Calculated properties

Calculations on a (001)-oriented surface of Ti1 W2 (I4/mmm, #139) (9.5 Å film) with PBEsol yield a work function of 4.17 eV.